Relaxed structures from a DFT study of interstitial H in amorphous In-Sn-Zn oxide (In:Sn:Zn = 1:1:1)

They can include metastable forms and reference structures, such as a clean host or a free molecule. Learned potentials proposed many of the starting structures, and made any amorphous part.

A periodic cell (HIn20O90Sn20Zn20, charge +1), relaxed in r2SCAN:
151
Lattice="12.3231 0 0 0 12.3231 0 0 0 12.3231" pbc="T T T"
O 1.089 6.45 0.059
O 0.794 10.559 0.096
O 10.395 10.793 0.063
Zn 8.682 11.781 0.333
Zn 2.541 11.349 0.433
In 5.389 5.191 0.559
Zn 10.426 2.044 0.691
O 5.346 3.118 0.811
O 7.599 4.862 0.751
O 2.206 1.155 0.929
In 7.347 2.741 1.109
O 10.511 5.664 1.085
O 5.665 7.33 1.062
O 8.602 8.331 1.094
O 2.507 8.428 1.088
O 11.867 0.309 1.247
O 8.829 1.228 1.392
In 4.339 1.326 1.371
O 2.658 4.736 1.367
O 11.785 8.587 1.38
O 6.248 0.518 1.538
Sn 11.724 10.626 1.652
O 11.641 2.992 1.81
In 8.746 6.338 1.822
In 5.789 10.68 1.879
O 3.752 11.21 1.896
O 7.961 11.019 2.028
Sn 0.723 1.64 2.227
In 2.163 6.645 2.213
Zn 11.348 4.76 2.561
O 4.994 5.268 2.719
Zn 8.619 9.362 2.927
Sn 7.667 0.499 3.017
Sn 5.593 7.326 3.143
O 0.801 10.156 3.225
O 10.509 10.281 3.222
O 7.292 2.689 3.322
In 3.326 3.926 3.299
O 0.146 6.335 3.286
O 6.479 9.159 3.26
Zn 2.836 9.954 3.273
O 4.117 1.861 3.391
O 7.365 6.191 3.428
O 3.707 8.078 3.415
O 1.446 3.005 3.549
In 11.513 8.198 3.468
O 9.693 4.714 3.688
O 9.55 7.567 3.659
O 0.387 0.671 4.035
O 2.562 5.755 4.087
O 6.14 12.021 4.177
O 9.154 0.813 4.268
In 6.163 4.423 4.252
In 9.053 2.926 4.635
In 11.914 11.112 4.693
O 3.29 11.287 4.717
Zn 0.815 5.581 4.937
Sn 4.465 0.618 4.955
Sn 8.905 6.098 5.008
O 5.462 6.623 5.122
Zn 6.48 10.233 5.057
O 4.327 3.985 5.228
Sn 0.871 2.199 5.333
O 11.127 2.819 5.331
O 8.351 10.477 5.327
In 3.384 7.082 5.505
O 11.445 8.822 5.545
H 11.213 3.759 5.598
O 7.661 4.507 5.669
O 2.287 8.92 5.701
O 2.837 1.61 5.999
O 5.199 9.196 6.048
O 0.889 4.09 6.07
O 8.081 7.634 6.058
In 8.906 0.056 6.229
O 10.817 11.447 6.342
O 5.656 1.862 6.435
O 10.249 5.442 6.403
In 9.519 9.194 6.456
Sn 3.459 10.314 6.517
O 8.765 2.188 6.622
Zn 0.652 8.301 6.566
O 1.537 6.5 6.681
O 4.832 11.777 6.697
Sn 6.153 7.553 6.813
O 0.317 1.279 7.025
Sn 4.029 3.077 6.995
Zn 10.793 2.158 7.355
In 7.182 3.399 7.503
O 4.277 6.998 7.563
O 2.058 11.469 7.732
O 7.56 11.999 7.761
O 5.264 4.176 8.04
Sn 1.1 4.892 7.991
Sn 1.97 1.132 8.149
O 2.294 3.244 8.079
Sn 5.733 0.495 8.155
O 7.013 9.046 8.238
O 6.834 6.344 8.311
Zn 11.119 11.455 8.259
O 11.597 3.619 8.426
Sn 10.233 5.248 8.428
O 0.819 8.744 8.439
O 3.455 9.442 8.402
O 9.656 10.061 8.379
O 10.118 0.791 8.543
O 3.955 1.41 8.59
O 9.693 7.29 8.587
Zn 2.517 7.539 8.661
O 12.049 6.114 8.828
O 8.56 4.076 8.893
Zn 5.206 9.356 9.141
O 6.698 1.936 9.223
Zn 11.482 8.029 9.167
Sn 7.962 10.735 9.303
O 2.486 5.695 9.378
In 4.887 5.817 9.398
Sn 7.908 7.63 9.428
Sn 1.855 10.289 9.44
O 5.847 11.199 9.505
O 12.274 10.953 9.699
In 8.805 1.583 9.927
O 1.119 1.243 10.002
Zn 12.078 2.738 10.16
O 5.397 7.844 10.285
O 10.042 5.089 10.508
Zn 5.253 2.703 10.716
O 6.063 4.547 10.745
O 2.253 8.634 10.688
O 8.222 9.233 10.695
O 2.905 11.382 10.798
O 8.329 12.048 10.774
O 3.351 3.301 10.985
Sn 8.093 4.705 10.963
Zn 2.715 1.48 11.119
O 11.431 8.015 11.124
O 10.819 1.598 11.169
O 0.493 4.153 11.206
O 7.877 6.692 11.154
Zn 4.917 11.472 11.184
In 11.853 12.126 11.311
O 8.345 2.81 11.536
O 4.599 0.978 11.587
Sn 2.317 4.868 11.583
O 3.941 6.069 11.595
In 11.54 5.791 11.659
In 4.1 8.188 11.967
Zn 9.874 8.893 12.019
Zn 7.012 8.364 12.218
Sn 0.86 8.462 12.177
O 5.504 9.885 12.254

A periodic cell (HIn20O90Sn20Zn20, charge +1), relaxed in HSE06:
151
Lattice="12.3231 0 0 0 12.3231 0 0 0 12.3231" pbc="T T T"
O 1.055 6.433 0.067
O 0.779 10.547 0.109
O 10.399 10.795 0.083
Zn 8.667 11.76 0.331
In 5.42 5.205 0.545
Zn 2.534 11.335 0.453
O 7.619 4.911 0.699
Zn 10.491 1.938 0.779
O 5.421 3.116 0.757
O 2.229 1.14 0.988
In 7.425 2.825 1.092
O 10.505 5.641 1.103
O 5.669 7.329 1.058
O 8.595 8.322 1.069
O 2.482 8.376 1.095
O 11.89 0.289 1.303
O 8.789 1.235 1.358
In 4.361 1.373 1.367
O 2.556 4.691 1.439
O 11.789 8.585 1.4
O 6.19 0.452 1.551
Sn 11.732 10.611 1.665
In 8.755 6.354 1.818
In 5.77 10.644 1.833
O 11.677 2.957 1.862
O 3.739 11.115 1.902
O 7.939 11.027 2.024
In 2.142 6.626 2.235
Sn 0.756 1.616 2.281
Zn 11.344 4.743 2.576
O 4.99 5.252 2.697
Zn 8.609 9.37 2.904
Sn 7.618 0.516 2.983
Sn 5.588 7.321 3.125
O 6.459 9.158 3.234
O 0.776 10.165 3.247
O 10.502 10.271 3.213
O 7.299 2.708 3.277
In 3.319 3.928 3.34
O 0.145 6.349 3.308
Zn 2.828 9.957 3.311
O 4.14 1.868 3.391
O 7.365 6.185 3.406
O 3.71 8.059 3.414
In 11.499 8.198 3.48
O 1.472 2.971 3.598
O 9.691 4.689 3.704
O 9.551 7.543 3.659
O 0.399 0.667 4.075
O 2.566 5.757 4.104
O 9.104 0.819 4.23
In 6.17 4.428 4.229
O 6.17 12.074 4.233
In 9.054 2.91 4.637
In 11.871 11.126 4.685
O 3.316 11.302 4.74
Sn 4.473 0.631 4.965
Zn 0.82 5.593 4.96
Sn 8.9 6.078 5.001
Zn 6.476 10.245 5.018
O 5.473 6.645 5.093
O 4.359 3.979 5.223
O 11.13 2.799 5.348
O 8.357 10.447 5.316
Sn 0.877 2.2 5.368
In 3.391 7.103 5.487
O 11.438 8.852 5.549
H 11.218 3.735 5.611
O 7.661 4.487 5.643
O 2.316 8.947 5.704
O 2.858 1.628 6.002
O 0.868 4.094 6.091
O 8.086 7.616 6.054
O 5.22 9.224 6.056
In 8.863 0.036 6.173
O 10.803 11.532 6.326
O 5.663 1.864 6.435
O 10.239 5.446 6.393
In 9.51 9.174 6.448
Sn 3.477 10.333 6.536
O 8.768 2.161 6.609
Zn 0.671 8.333 6.555
O 1.539 6.517 6.666
O 4.828 11.8 6.714
Sn 6.149 7.566 6.783
Sn 4.056 3.079 6.99
O 0.353 1.293 7.055
Zn 10.797 2.143 7.37
In 7.203 3.382 7.492
O 4.284 7.016 7.502
O 7.567 12.004 7.75
O 2.09 11.488 7.761
O 5.294 4.186 8.007
Sn 1.142 4.907 7.986
O 2.326 3.261 8.058
Sn 5.748 0.508 8.152
Sn 2.004 1.147 8.162
O 7.013 9.053 8.244
O 6.818 6.399 8.293
O 9.631 10.08 8.339
Zn 11.091 11.476 8.254
O 11.589 3.62 8.442
Sn 10.265 5.251 8.407
O 0.834 8.76 8.431
O 3.454 9.455 8.409
O 9.743 7.305 8.542
O 10.151 0.83 8.623
O 3.98 1.431 8.585
Zn 2.539 7.559 8.642
O 8.539 4.18 8.846
O 12.078 6.099 8.804
O 6.737 1.934 9.196
Zn 11.539 7.998 9.189
Zn 5.21 9.341 9.15
O 2.54 5.715 9.338
Sn 7.948 10.731 9.277
In 4.875 5.822 9.35
Sn 7.972 7.638 9.36
Sn 1.853 10.295 9.448
O 5.849 11.205 9.489
O 12.278 10.966 9.689
O 1.142 1.252 9.992
In 8.795 1.547 9.964
Zn 12.073 2.716 10.171
O 5.253 7.803 10.267
O 10.021 5.16 10.483
O 6.035 4.575 10.719
O 2.213 8.656 10.709
O 8.235 9.222 10.652
Zn 5.236 2.729 10.79
O 2.89 11.377 10.813
O 8.317 12.015 10.767
Sn 8.07 4.733 10.885
Zn 2.703 1.465 11.142
O 3.32 3.293 11.06
O 7.821 6.708 11.072
O 11.43 8.004 11.14
O 10.845 1.565 11.234
O 0.486 4.157 11.205
Zn 4.901 11.47 11.162
In 11.839 12.088 11.315
O 8.322 2.855 11.477
O 4.586 0.973 11.6
Sn 2.291 4.837 11.683
In 11.52 5.763 11.678
O 3.885 6.039 11.706
In 4.06 8.159 11.976
Zn 9.867 8.903 12
Zn 7.003 8.336 12.172
Sn 0.846 8.443 12.193
O 5.488 9.855 12.218

A periodic cell (HIn20O90Sn20Zn20, charge -1), relaxed in r2SCAN:
151
Lattice="12.3231 0 0 0 12.3231 0 0 0 12.3231" pbc="T T T"
O 1.067 6.463 0.058
O 0.778 10.581 0.095
O 10.4 10.824 0.099
Zn 8.679 11.792 0.322
Zn 2.543 11.323 0.44
In 5.359 5.189 0.561
Zn 10.454 2.014 0.717
O 7.593 4.878 0.745
O 2.219 1.187 0.922
O 5.332 3.151 0.95
O 5.658 7.337 1.046
In 7.344 2.761 1.09
O 10.507 5.693 1.067
O 2.492 8.447 1.077
O 8.577 8.372 1.109
O 11.885 0.343 1.249
O 8.822 1.238 1.359
In 4.347 1.335 1.364
O 2.674 4.779 1.366
O 11.713 8.617 1.36
O 6.254 0.525 1.506
Sn 11.743 10.664 1.708
O 11.646 3.013 1.812
In 8.748 6.386 1.819
In 5.803 10.689 1.866
O 3.766 11.233 1.889
O 7.971 11.036 2.039
Sn 0.748 1.674 2.236
In 2.18 6.67 2.251
Zn 11.36 4.797 2.544
O 4.985 5.293 2.736
Sn 7.65 0.538 3.003
Sn 5.596 7.328 3.133
Zn 8.637 9.47 3.096
O 0.864 10.087 3.14
Zn 2.856 9.911 3.236
O 7.355 2.723 3.305
In 3.328 3.931 3.31
O 0.151 6.364 3.283
O 6.422 9.18 3.257
O 10.609 10.319 3.331
O 4.1 1.862 3.387
O 7.367 6.203 3.415
O 3.693 8.029 3.363
In 11.507 8.23 3.484
O 1.432 3.049 3.56
O 9.524 7.6 3.627
O 9.729 4.765 3.697
O 0.552 0.639 3.984
O 2.517 5.723 4.12
O 9.144 0.822 4.213
In 6.228 4.405 4.195
O 6.115 12.05 4.154
In 9.22 2.951 4.656
O 3.321 11.233 4.701
In 12.192 11.13 4.827
Sn 4.425 0.613 4.947
Zn 0.738 5.565 4.96
Sn 8.938 6.138 5.03
Zn 6.426 10.26 5.046
O 5.482 6.658 5.119
O 4.375 4.032 5.221
O 8.319 10.439 5.168
Sn 0.774 2.208 5.339
O 11.119 2.481 5.351
In 3.406 6.948 5.548
O 11.352 8.497 5.599
O 7.668 4.564 5.662
O 2.407 8.792 5.703
O 2.85 1.632 5.991
In 8.891 0.077 6.145
O 0.909 4.085 6.093
O 8.101 7.675 6.071
O 5.23 9.216 6.103
H 0.89 10.586 6.13
O 10.678 11.333 6.301
O 5.644 1.861 6.402
In 9.558 9.286 6.398
O 10.214 5.463 6.451
Zn 0.685 8.415 6.518
Sn 3.451 10.285 6.517
O 8.671 2.181 6.576
O 4.825 11.77 6.675
O 1.545 6.496 6.754
Sn 6.183 7.559 6.814
Sn 4.032 3.09 6.962
O 0.387 1.204 7.066
Zn 10.826 2.18 7.265
In 7.185 3.424 7.456
O 4.315 6.948 7.569
O 7.569 11.95 7.696
O 2.248 11.508 7.862
Sn 1.078 4.874 8.004
Sn 5.757 0.491 8.1
O 2.326 3.258 8.102
O 5.265 4.153 8.061
Sn 2.019 1.156 8.19
Zn 11.107 11.484 8.199
O 6.851 6.351 8.326
O 7.013 9.05 8.255
O 11.61 3.607 8.439
Sn 10.228 5.233 8.445
O 0.803 8.762 8.428
O 3.439 9.368 8.399
O 9.662 10.031 8.401
O 10.144 0.847 8.508
O 4.018 1.455 8.609
Zn 2.474 7.505 8.583
O 9.698 7.255 8.662
O 8.546 4.058 8.893
O 12.045 6.092 8.909
Zn 11.473 8.035 9.145
Zn 5.2 9.368 9.127
O 6.719 1.919 9.177
Sn 7.975 10.736 9.29
O 2.474 5.696 9.402
In 4.891 5.834 9.403
Sn 7.918 7.647 9.444
Sn 1.862 10.273 9.457
O 5.854 11.214 9.483
O 12.288 11.007 9.653
In 8.827 1.612 9.893
O 1.151 1.265 10.043
Zn 12.075 2.735 10.168
O 5.394 7.864 10.287
Zn 5.212 2.688 10.51
O 10.032 5.018 10.53
O 6.035 4.532 10.747
O 2.217 8.63 10.702
O 8.211 9.251 10.711
O 8.355 12.065 10.746
O 2.93 11.336 10.83
O 3.368 3.343 11.008
Sn 8.068 4.704 10.96
O 11.416 8.035 11.115
Zn 2.696 1.545 11.193
O 10.815 1.597 11.176
O 0.495 4.143 11.234
O 7.867 6.689 11.158
Zn 4.921 11.511 11.161
In 11.845 12.116 11.308
O 8.286 2.8 11.505
O 4.603 1.023 11.566
Sn 2.307 4.911 11.571
In 11.531 5.802 11.625
O 3.94 6.097 11.591
In 4.087 8.212 11.957
Zn 9.899 8.902 12.096
Zn 7.011 8.385 12.225
Sn 0.829 8.476 12.193
O 5.499 9.911 12.241

A periodic cell (HIn20O90Sn20Zn20, charge -1), relaxed in HSE06:
151
Lattice="12.3231 0 0 0 12.3231 0 0 0 12.3231" pbc="T T T"
O 1.045 6.445 0.05
O 0.765 10.563 0.113
O 10.401 10.819 0.124
Zn 8.666 11.77 0.329
In 5.402 5.203 0.547
Zn 2.534 11.32 0.457
O 7.621 4.932 0.694
Zn 10.503 1.926 0.78
O 5.427 3.136 0.81
O 2.242 1.173 0.968
O 5.66 7.334 1.047
In 7.439 2.851 1.08
O 10.501 5.671 1.094
O 2.469 8.388 1.087
O 8.567 8.36 1.073
O 11.908 0.315 1.295
O 8.787 1.245 1.334
In 4.373 1.394 1.349
O 2.586 4.734 1.426
O 11.723 8.61 1.38
O 6.194 0.459 1.521
Sn 11.752 10.643 1.725
O 11.673 2.976 1.85
In 8.756 6.412 1.819
In 5.785 10.652 1.822
O 3.752 11.129 1.893
O 7.95 11.047 2.046
Sn 0.775 1.65 2.274
In 2.166 6.644 2.27
Zn 11.352 4.773 2.568
O 4.987 5.259 2.709
Sn 7.597 0.559 2.974
Sn 5.592 7.32 3.117
Zn 8.635 9.508 3.124
O 6.395 9.179 3.237
O 0.849 10.094 3.162
O 7.341 2.74 3.257
O 0.153 6.367 3.304
Zn 2.85 9.913 3.267
O 10.607 10.303 3.329
O 4.123 1.874 3.375
In 3.315 3.933 3.353
O 7.36 6.198 3.394
O 3.693 8.002 3.366
In 11.493 8.218 3.492
O 1.448 3.018 3.597
O 9.519 7.58 3.629
O 9.719 4.741 3.717
O 0.551 0.638 4.017
O 2.526 5.726 4.144
O 9.08 0.839 4.192
In 6.229 4.407 4.183
O 6.136 12.106 4.21
In 9.22 2.94 4.672
O 3.339 11.252 4.723
In 12.179 11.135 4.837
Sn 4.427 0.63 4.955
Zn 0.75 5.593 4.995
Sn 8.926 6.124 5.027
Zn 6.408 10.276 5.01
O 5.486 6.679 5.096
O 4.403 4.013 5.213
O 8.313 10.416 5.155
Sn 0.763 2.218 5.359
O 11.111 2.457 5.363
In 3.413 6.993 5.526
O 7.667 4.548 5.641
O 11.353 8.519 5.594
O 2.424 8.83 5.711
O 2.872 1.651 5.986
In 8.85 0.065 6.103
O 0.879 4.091 6.11
O 8.105 7.669 6.065
O 5.239 9.239 6.107
H 0.863 10.606 6.153
O 10.65 11.365 6.289
O 5.656 1.866 6.415
O 10.201 5.473 6.442
In 9.561 9.288 6.384
Zn 0.694 8.452 6.516
Sn 3.467 10.311 6.537
O 8.672 2.165 6.578
O 1.559 6.509 6.741
O 4.821 11.796 6.693
Sn 6.181 7.577 6.788
Sn 4.06 3.09 6.962
O 0.414 1.22 7.072
Zn 10.827 2.176 7.283
In 7.201 3.416 7.455
O 4.324 6.971 7.525
O 7.567 11.967 7.692
O 2.249 11.515 7.871
O 5.293 4.178 8.018
Sn 1.12 4.884 8
Sn 5.763 0.511 8.107
O 2.352 3.271 8.075
Sn 2.043 1.165 8.18
Zn 11.073 11.496 8.202
O 6.845 6.404 8.303
O 7.004 9.058 8.257
Sn 10.264 5.239 8.424
O 0.824 8.769 8.429
O 3.439 9.39 8.406
O 9.623 10.048 8.368
O 11.61 3.611 8.452
O 10.164 0.876 8.568
O 4.025 1.465 8.595
O 9.753 7.269 8.621
Zn 2.499 7.516 8.559
O 8.538 4.149 8.855
O 12.079 6.077 8.873
Zn 5.202 9.348 9.139
O 6.741 1.923 9.18
Zn 11.534 7.998 9.174
Sn 7.95 10.738 9.271
O 2.523 5.705 9.38
In 4.888 5.841 9.36
Sn 7.985 7.663 9.372
Sn 1.858 10.279 9.461
O 5.852 11.22 9.472
O 12.285 11.007 9.652
In 8.816 1.576 9.927
O 1.173 1.272 10.012
Zn 12.08 2.708 10.173
O 5.275 7.825 10.28
O 10.026 5.092 10.505
Zn 5.229 2.711 10.647
O 6.028 4.568 10.715
O 2.189 8.658 10.728
O 8.216 9.245 10.667
O 8.345 12.036 10.745
O 2.905 11.343 10.838
Sn 8.063 4.736 10.885
O 3.345 3.328 11.069
O 7.83 6.708 11.07
O 11.419 8.019 11.135
Zn 4.897 11.493 11.143
Zn 2.689 1.52 11.19
O 10.844 1.556 11.223
O 0.492 4.14 11.233
In 11.828 12.068 11.319
O 8.302 2.85 11.46
O 4.589 1.002 11.576
Sn 2.293 4.881 11.644
In 11.52 5.768 11.661
O 3.9 6.064 11.687
In 4.051 8.18 11.968
Zn 9.893 8.905 12.078
Zn 7.003 8.351 12.171
Sn 0.82 8.456 12.21
O 5.483 9.877 12.209

A periodic cell (HIn20O90Sn20Zn20, charge -1), relaxed in r2SCAN:
151
Lattice="12.3231 0 0 0 12.3231 0 0 0 12.3231" pbc="T T T"
O 0.782 10.529 0.109
O 10.388 10.796 0.087
Zn 2.538 11.322 0.448
Zn 8.728 11.843 0.389
Zn 10.306 2.276 0.511
In 5.312 5.135 0.589
O 7.488 4.857 0.739
O 10.413 5.552 0.681
O 5.342 3.038 0.8
O 2.169 1.116 1.003
O 8.489 8.29 1.008
O 5.591 7.284 1.067
O 2.38 8.327 1.084
O 11.863 0.284 1.249
In 7.346 2.727 1.177
O 11.66 8.585 1.347
O 8.857 1.224 1.478
In 4.302 1.286 1.477
O 2.42 4.73 1.524
O 6.246 0.516 1.614
O 11.604 2.998 1.725
In 8.755 6.295 1.668
Sn 11.722 10.633 1.668
In 5.799 10.659 1.872
O 3.744 11.147 1.919
O 7.967 11.003 2.042
Sn 0.649 1.639 2.241
Zn 11.398 4.862 2.257
In 2.216 6.659 2.408
O 4.907 5.21 2.753
Zn 8.617 9.301 2.804
Sn 7.68 0.469 3.08
Sn 5.597 7.327 3.131
O 0.144 6.338 3.183
O 0.801 10.063 3.216
O 10.499 10.32 3.222
O 7.388 6.232 3.307
O 3.704 8.035 3.346
O 6.489 9.157 3.27
Zn 2.851 9.906 3.312
O 7.329 2.747 3.358
O 9.623 7.619 3.418
O 4.106 1.844 3.488
In 3.239 3.913 3.489
O 9.746 4.767 3.476
In 11.606 8.235 3.48
O 1.379 2.946 3.596
O 0.396 0.603 4.04
In 6.239 4.476 4.23
O 6.137 11.978 4.204
O 2.44 5.735 4.294
O 9.12 0.817 4.353
In 9.184 2.97 4.576
In 11.888 11.098 4.702
Sn 9.089 6.213 4.794
O 3.336 11.19 4.77
Sn 4.47 0.554 5.041
Zn 0.493 5.58 5.053
O 5.52 6.599 5.086
Zn 6.57 10.218 5.099
O 4.421 4.023 5.302
Sn 0.691 2.173 5.381
O 11.075 2.69 5.402
O 11.569 8.957 5.51
O 8.375 10.568 5.545
O 7.848 4.712 5.563
O 2.421 8.755 5.714
In 3.442 6.859 5.755
O 10.898 6.098 5.897
O 8.223 7.69 5.889
O 2.841 1.57 6.052
O 1.05 4.031 6.078
O 5.353 9.126 6.109
In 8.94 0.197 6.378
O 10.822 11.462 6.368
O 5.63 1.741 6.463
In 9.641 9.283 6.544
Sn 3.57 10.173 6.542
O 8.592 2.371 6.585
Zn 0.733 8.28 6.559
Sn 6.38 7.46 6.782
O 4.875 11.686 6.768
O 1.546 6.451 6.853
Sn 4.136 3.011 7.014
O 0.32 1.22 7.146
Zn 10.624 2.496 7.302
H 9.426 4.625 7.359
In 7.376 3.885 7.532
O 4.602 6.878 7.595
O 2.067 11.398 7.681
O 7.612 12.038 7.913
Sn 1.219 4.734 8.004
Sn 10.579 5.705 7.978
Sn 2.058 1.061 8.107
O 5.352 4.13 8.085
Sn 5.749 0.43 8.247
O 2.45 3.168 8.154
O 7.278 6.141 8.152
O 9.952 7.691 8.182
Zn 11.379 11.925 8.157
O 7.149 8.819 8.314
O 10.058 0.996 8.405
O 11.714 3.74 8.397
O 0.686 8.843 8.41
O 3.5 9.392 8.41
O 9.782 10.268 8.498
O 3.968 1.282 8.696
O 12.266 6.14 8.998
Zn 5.255 9.127 9.092
Zn 1.671 7.301 9.166
O 8.416 3.593 9.276
Zn 11.217 9.088 9.264
O 2.527 5.583 9.426
Sn 8.293 7.423 9.392
Sn 1.908 10.246 9.381
Sn 7.984 10.661 9.376
In 4.746 5.776 9.468
O 5.885 10.993 9.525
O 6.497 1.66 9.634
O 12.26 10.98 9.652
In 8.687 1.585 9.938
O 1.144 1.17 9.968
Zn 12.088 2.635 10.044
O 9.697 5.751 9.966
O 5.217 7.722 10.358
O 8.366 9.092 10.647
O 2.114 8.576 10.674
Zn 5.165 2.583 10.832
O 5.93 4.491 10.79
O 2.898 11.262 10.808
O 8.384 12.008 10.821
Sn 7.978 4.66 10.947
O 11.358 8.178 11.012
O 10.82 1.539 11.085
O 7.612 6.638 11.091
Zn 4.904 11.39 11.147
Zn 2.649 1.397 11.181
O 3.242 3.23 11.175
O 0.348 4.076 11.17
In 11.428 5.832 11.187
In 11.843 12.095 11.343
O 4.472 0.826 11.732
O 8.613 2.892 11.764
Sn 2.155 4.775 11.761
O 3.772 5.984 11.755
In 3.999 8.113 12.024
O 0.898 6.413 12.136
Zn 6.905 8.27 12.084
Zn 9.853 8.902 12.097
Sn 0.744 8.415 12.192
O 5.48 9.813 12.267

A periodic cell (HIn20O90Sn20Zn20, charge -1), relaxed in HSE06:
151
Lattice="12.3231 0 0 0 12.3231 0 0 0 12.3231" pbc="T T T"
O 0.771 10.516 0.118
O 10.383 10.786 0.113
Zn 8.714 11.84 0.385
Zn 10.327 2.255 0.514
Zn 2.525 11.337 0.456
In 5.316 5.129 0.575
O 7.499 4.883 0.708
O 10.435 5.576 0.714
O 5.389 3.028 0.775
O 2.174 1.111 1.036
O 8.484 8.272 0.994
O 5.578 7.268 1.063
O 2.365 8.276 1.077
In 7.387 2.775 1.171
O 11.877 0.258 1.272
O 11.677 8.581 1.366
O 8.825 1.231 1.461
In 4.312 1.308 1.474
O 6.212 0.475 1.626
O 2.365 4.736 1.56
In 8.762 6.296 1.673
Sn 11.729 10.615 1.679
O 11.612 2.975 1.752
In 5.781 10.643 1.851
O 3.734 11.097 1.918
O 7.95 11.008 2.039
Sn 0.651 1.617 2.259
Zn 11.397 4.852 2.282
In 2.224 6.658 2.442
O 4.906 5.19 2.735
Zn 8.603 9.295 2.781
Sn 7.65 0.473 3.061
Sn 5.59 7.324 3.119
O 0.158 6.358 3.22
O 6.47 9.154 3.247
O 0.781 10.07 3.235
O 10.494 10.307 3.215
O 7.334 2.769 3.333
O 7.381 6.234 3.291
O 3.704 8.028 3.342
Zn 2.847 9.922 3.335
O 9.62 7.604 3.417
O 4.117 1.836 3.485
In 3.242 3.902 3.515
O 9.741 4.76 3.497
In 11.59 8.236 3.493
O 1.401 2.907 3.609
O 0.377 0.599 4.05
In 6.245 4.487 4.209
O 6.148 12.004 4.228
O 9.069 0.824 4.343
O 2.477 5.725 4.305
In 9.176 2.963 4.577
In 11.849 11.105 4.695
Sn 9.087 6.212 4.8
O 3.36 11.196 4.793
Sn 4.48 0.559 5.051
Zn 0.512 5.598 5.073
O 5.517 6.616 5.068
Zn 6.572 10.229 5.086
O 4.46 3.996 5.288
Sn 0.671 2.171 5.38
O 11.06 2.66 5.401
O 11.557 8.968 5.52
O 7.841 4.723 5.55
O 8.376 10.568 5.565
O 2.443 8.77 5.739
In 3.445 6.883 5.754
O 10.856 6.102 5.915
O 8.22 7.695 5.877
O 2.872 1.573 6.051
O 1.023 4.02 6.07
O 5.362 9.136 6.112
In 8.928 0.202 6.368
O 10.812 11.498 6.362
O 5.641 1.731 6.473
In 9.632 9.281 6.545
O 8.585 2.381 6.574
Zn 0.744 8.305 6.574
Sn 3.59 10.185 6.56
O 1.513 6.444 6.796
Sn 6.383 7.468 6.763
O 4.885 11.694 6.784
Sn 4.164 3.008 7.004
O 0.355 1.213 7.132
Zn 10.612 2.528 7.308
H 9.47 4.583 7.39
In 7.381 3.909 7.51
O 4.619 6.876 7.569
O 2.091 11.412 7.701
O 7.621 12.051 7.919
Sn 1.23 4.743 7.979
Sn 10.582 5.712 7.987
Sn 2.091 1.077 8.087
O 2.475 3.189 8.107
O 5.368 4.137 8.064
O 7.305 6.154 8.111
Zn 11.409 11.985 8.137
O 9.947 7.678 8.193
Sn 5.76 0.435 8.251
O 7.138 8.812 8.31
O 10.062 1.028 8.418
O 11.753 3.739 8.402
O 0.695 8.853 8.427
O 3.508 9.416 8.421
O 9.768 10.251 8.484
O 3.989 1.301 8.683
O 12.269 6.133 8.982
Zn 5.258 9.116 9.103
Zn 1.639 7.3 9.23
O 8.373 3.591 9.266
Zn 11.221 9.106 9.269
O 2.54 5.6 9.364
In 4.724 5.769 9.441
Sn 8.286 7.434 9.364
Sn 1.911 10.259 9.384
Sn 7.989 10.667 9.368
O 5.903 10.994 9.527
O 12.264 11.006 9.646
O 6.499 1.63 9.663
O 1.185 1.19 9.925
In 8.679 1.592 9.933
Zn 12.122 2.626 10.049
O 9.707 5.727 9.977
O 5.168 7.692 10.353
O 8.358 9.093 10.625
O 2.101 8.6 10.69
O 5.918 4.505 10.779
O 2.886 11.26 10.814
O 8.42 12.005 10.803
Zn 5.169 2.578 10.853
Sn 7.963 4.667 10.918
O 7.604 6.639 11.04
O 11.358 8.192 11.02
O 10.856 1.52 11.103
Zn 4.891 11.38 11.137
Zn 2.65 1.403 11.174
O 3.228 3.238 11.225
O 0.343 4.068 11.205
In 11.417 5.811 11.198
In 11.805 12.053 11.357
O 4.454 0.815 11.748
O 8.636 2.921 11.747
Sn 2.133 4.758 11.825
O 3.743 5.959 11.786
In 3.982 8.083 12.028
O 0.894 6.42 12.062
Zn 6.894 8.249 12.074
Zn 9.84 8.903 12.081
Sn 0.736 8.41 12.199
O 5.464 9.789 12.259
